Simulation summary

| Crystal | Symmetry | System | Theory | Remark | Result |
|---|---|---|---|---|---|
| amorphous In-Ga-Zn oxide (In:Ga:Zn = 10:1:1) | - | In atom (bonded to 5 O; 3.03 Å from the defect) at interstitial H (charge +1; as a hydroxyl; nearest metals Zn at 2.5 Å, In at 2.8 Å, In at 2.9 Å, In at 2.9 Å and In at 3.0 Å) | HSE06 on r²SCAN geometries | such values missed their lab check, which had only other elements; a learned potential made the glass; the sign means little, as η is near 1 | indium-115 quadrupolar coupling C_Q -202 MHz |
| layered hexagonal Al0.75Sc0.25N with Si donors on 6.25% of the cation sublattice and compensating metal-site vacancies on 2.08% of it, flat layers imposed | - | clamped to the wurtzite phase's (0001) plane at +3% biaxial strain, one quasi-random Al32Sc12Si3N48 cell | PBEsol | not checked against measurements | a 3.315 angstrom; lattice parameter c 4.332 angstrom |
| ZrHfO4 | Pc | H-Ta pair (H_{i}–Ta_{Hf}), net spin 0 μB at charge +2 and 1 μB at charge +1 | r2SCAN | one charge is never the lowest (negative U); the pair isn't bound at some charges | offset ΔQ of the potential energy curve minima for charge states +2 and +1 1.51 amu^½ Å; largest single-atom relaxation between charge states +2 and +1 0.11 angstrom |
| clean wurtzite ZnO(10-10) surface | - | reaction ZnEt* → Zn* + Et* (further dissociation; following ZnEt2 → ZnEt* + Et*; the grafted Zn is bonded to one O of the surface), 1.34 nm² cell | rev-vdW-DF2//r²SCAN+rVV10 | not checked against measurements; a lower path may exist | E_act 2.12 eV; reverse barrier height Eb,rev 0.14 eV |
| 4H-SiC | P63mc | B on C's site next to Mg on Si's site, 4H polytype, charge -2, spin 1/2, on the quasi-cubic site of C and the quasi-cubic site of Si, about C3v symmetry, nucleus: Mg with 3 C at 2.07 Å and 1 B at 2.21 Å, part of the defect, 2.21 Å from the atom with the most spin | DD-PBE0 on HSE06 geometries | - | ²⁵Mg quadrupolar coupling constant CQ 15.3 MHz; site spin magnetisation (Voronoi-cell integration) 0.108 electrons |
| bare W(110) | - | one impact of a neutral 50 eV Ar atom, incident at 75° from the normal, on a line that passes 1.83 Å from W at the top and 1.43 Å from W at the top, slab at 0 K, depths below the host's highest atom, negative above it | r²SCAN molecular dynamics | one trajectory, not a mean | ΔE_pot at 25.9 fs 0.02 eV; ΔE_pot at 30.1 fs 0.11 eV; ΔE_pot at 63.9 fs 2.41 eV; ΔE_pot at 78.6 fs 3.70 eV; ΔE_pot at 89.9 fs 1.98 eV; ΔE_pot at 119.6 fs 0.49 eV |
| a shorted capacitor of polar (Pca21) Hf0.5Zr0.5O2 (001) between TiC(110) electrodes | - | 8 cation planes thick, ordered alloy, rock-salt TiC strained to fit the film, single domain, polarization counted from cubic fluorite, at the interface that the polarization points toward | r²SCAN+rVV10 | not checked against measurements; an electrode reconstructed; an interface reacted; the film reconstructed here | O(film)–Ti(electrode) contacts per unit interface area 17.7 per nm²; min. contact length (film O to electrode Ti) 2.03 angstrom; interatomic distance averaged over O(film)···Ti(electrode) contacts 2.15 angstrom; Hf(film)–C(electrode) contacts per unit interface area 6.3 per nm²; min. contact length (film Hf to electrode C) 2.17 angstrom; interatomic distance averaged over Hf(film)···C(electrode) contacts 2.24 angstrom |
| homogeneous gas-phase protolytic reaction between TiHI3 and H2 producing TiH2I2 and HI | - | - | collision-limit rate theory on PBE0-D3(BJ)//ωB97X-D3(BJ) | the same calculation in ωB97M-V missed its lab check on rates; no saddle was found, and the real rate may be far lower; the pair may lose H2 instead | log10 k∞ at 100 °C (upper limit, k∞ in cm³ molecule⁻¹ s⁻¹) -33.0; log10 k∞ at 200 °C (upper limit, k∞ in cm³ molecule⁻¹ s⁻¹) -27.5; log10 k∞ at 300 °C (upper limit, k∞ in cm³ molecule⁻¹ s⁻¹) -24.0; log10 k∞ at 400 °C (upper limit, k∞ in cm³ molecule⁻¹ s⁻¹) -21.5 |
| rutile SnO2 | - | P at the O position (P_{O}), charge +3, P relaxed off the site, like an interstitial beside a vacancy, no free-carrier scattering, 1e20 defects/cm³ | HSE06 (partly with r²SCAN force constants) + T-matrix and Boltzmann transport | the same calculation in r2SCAN missed its lab check on dopants that give free carriers; the defect's scattering is probably a little low | mean phonon-defect scattering rate τ⁻¹ at a frequency of 1.5 THz 22 ns⁻¹; mean phonon-defect scattering rate τ⁻¹ at a frequency of 2 THz 150 ns⁻¹; mean phonon-defect scattering rate τ⁻¹ at a frequency of 3 THz 200 ns⁻¹; mean phonon-defect scattering rate τ⁻¹ at a frequency of 4 THz 170 ns⁻¹; mean phonon-defect scattering rate τ⁻¹ at a frequency of 6 THz 190 ns⁻¹; mean phonon-defect scattering rate τ⁻¹ at a frequency of 8 THz 170 ns⁻¹ |
| hydroxylated (-111) face of monoclinic-phase HfO2 bearing 2.3 terminal and 2.3 bridging OH groups per square nanometer | - | surface O atom (bonded to Hf, and to Hf of the adsorbate; accepting an H bond from O; level with the adsorbate-free surface's top heavy atom) beside the adsorbed product of the step O-Hf(NEtMe)3* + O → O-Hf(NEtMe)2(NMeCHMe)* + OH (earlier: Hf(NEtMe)4 binds at O-H and loses NEtMe as HNEtMe), coverage 0.76 per nm² | r²SCAN on r²SCAN+rVV10 geometries | the product may have lower forms | ground-state Bader charge of O -1.24 e; atoms-in-molecules (AIM) charge on O with the core vacancy present and its charge counted -0.75 e |
| polar orthorhombic (Pca21) Hf0.5Zr0.5O2 with Y on 12.5% of the cation sites and F on 6.25% of the anion sites | - | stress-free, one quasi-random Hf14Zr14Y4O60F4 cell, uniform polarization reversal through the tetragonal structure | HSE06 on r²SCAN+rVV10 geometries | not checked against measurements; the tetragonal structure is distorted | polarization switching barrier 42.7 meV per formula unit |
| Si | Fd-3m | Te on Si's site at the 90° Shockley partial, Burgers vector 1/6⟨112⟩, line along ⟨110⟩, glide plane (111), core structure: glide set, with the single-period reconstruction, one defect per 15.4 Å of line | HSE06 on r²SCAN geometries | not checked against measurements | most stable charge state at the dislocation core with the Fermi level at mid-gap 0.00 e; most stable charge state in the bulk with the Fermi level at mid-gap 2 e; charge transition level ε(+1/0) at the dislocation core, relative to the bulk VBM 0.48 eV; ε(+2/+1) − E_VBM in the bulk 0.76 eV; ε(+1/0) − E_VBM in the bulk 1.02 eV |
| SiHI2 adsorbed on Si-terminated IrSi(011) (axes b < a < c) precovered with 2.5 CH2CHCH2 per nm² | - | 1.57 nm² cell | rev-vdW-DF2 | this method missed its lab check on clean surfaces; the layer rearranges into a higher form than its reference, and a lower one may exist; an adsorbed state may be short-lived | change in E_ads with respect to the pristine surface (positive = less strongly bound) 0.50 eV |
| SrO | Fm-3m | brittle cleavage parallel to the (211) crystallographic plane, cut between atomic planes 1.05 Å apart, with Sr and O outermost on both sides | HSE06 on r²SCAN geometries | not checked against measurements; may depend on the slab's thickness | relaxed work of separation W_sep in the 1×1 surface cell (both surfaces combined) 2.88 J/m2 |
| Au | Fm-3m | dissolved Cd | optB86b-vdW on r²SCAN geometries | the same calculation in r2SCAN missed its lab check on differences between solutes | equilibrium activation enthalpy of vacancy-assisted diffusion, with its most stable site as the zero of energy 1.13 eV |
| (2×2)-O/Ir(111), 0.25 ML in fcc hollow sites | - | band of the O-H stretch of weakly hydrogen-bonded OH bonded to two Ir (one mode per cell) at the reacting site after the step Ru(EtCp)2 → C14H17Ru* + H* (Ru(EtCp)2 dissociates at a C-H bond of an ethyl's CH3), 1.0 nm² cell | rev-vdW-DF2 | not checked against measurements; the product may have lower forms | IR intensity per cell with the field normal to the surface 4.5 km/mol |
| CH3N(CH)CH3 on the θ-CuAl2(101) surface terminated by Al and Cu | - | - | rev-vdW-DF2 | this method missed its lab check | ΔE_form with CH4, NH3 and H2 gases as the energy reference 2.95 eV |
| TaSi2 | P6_222 | vacancy-mediated migration of Cr, on Ta's site, paired with a vacancy of Ta | r2SCAN | - | net atomic charge of Cr from Bader analysis, lowest-energy state 0.52 e; magnetic moment of Cr in the lowest-energy state 0 Bohr magnetons; relaxation volume in the lowest-energy state -12.2 Å^3; d_min(Cr-Si) in the lowest-energy configuration 2.50 angstrom; d_min(Cr-Ta) in the lowest-energy configuration 3.21 angstrom |
| A-type La2O3 | - | N-N pair (N_{O}–N_{O}), charge +1, spin 1/2, on the O site with 6 La at a mean 2.73 Å and the O site with 4 La at a mean 2.39 Å, about Cs symmetry, nucleus: La with 6 O at 2.33 to 2.86 Å and 2 N at 2.50 to 2.94 Å, 2.94 Å from the atom with the most spin | PBEsol on HSE06 geometries | this charge is never the stable one; the isotropic part lacks core polarization | ¹³⁹La Fermi contact hyperfine coupling 25.4 MHz; b(¹³⁹La) (A∥ = a_iso + 2b) 15.1 MHz |
| galena (PbS) | - | interstitial Si atom (Si_{i}), with the pure elements as reservoirs | HSE06 | a lower state may be missing; not checked against measurements | energy of defect formation with the Fermi level at the gap centre 1.03 eV; most stable charge state with the Fermi level at midgap 4 e; formation energy at the VBM for charge state +4 -0.58 eV; formation energy at the VBM for charge state +2 0.68 eV |
| a-In–Ga–Zn–O with cation ratio In:Ga:Zn = 1:4:1 | - | O atom (bonded to 1 In, 2 Ga and 1 Zn; 3.81 Å from the defect) at interstitial H (charge +1; as a hydroxyl; nearest metals Ga at 2.5 Å, Ga at 2.6 Å, Ga at 2.6 Å, Ga at 3.1 Å and Ga at 3.2 Å) | HSE06 on r²SCAN geometries | such values missed their lab check; a learned potential made the glass | ¹⁷O NMR quadrupolar coupling parameter C_Q 2.33 MHz |
| F on O's site in amorphous In-Ga-Zn oxide (In:Ga:Zn = 5:1:3) | - | at an O site originally bonded to Zn at 1.99 Å, In at 2.08 Å, Zn at 2.12 Å, In at 2.19 Å, Fermi level at the conduction band minimum, against ½F2 and ½O2 | r2SCAN | a learned potential made the glass; not checked against measurements; one site in one model; may include the glass's own relaxation | formation energy in charge state +1 -1.42 eV |
| α-cristobalite SiO2(101) with 4.9 single silanols per nm² | - | band of the Si-O stretch of O bonded to Mo and Si (mixed with the Mo-O stretch of O bonded to Mo and Si; one mode per cell) at the reacting site after the step O-MoOCl3* + H2S → O-MoOCl2(SH)* + HCl (earlier: MoOCl4 binds at O-H and loses Cl as HCl), 1.6 nm² cell | rev-vdW-DF2 | such values missed their lab check in r2SCAN+rVV10; the product may have lower forms | vibrational frequency in the harmonic approximation 944 cm-1 |
| Mo | Im-3m | K migration by the vacancy mechanism, on Mo's site, paired with a vacancy of Mo | r2SCAN | - | net atomic charge of K from Bader analysis, lowest-energy state 0.47 e; magnetic moment of K in the lowest-energy state 0 Bohr magnetons; relaxation volume in the lowest-energy state 1.4 Å^3; d_min(K-Mo) in the lowest-energy configuration 2.73 angstrom |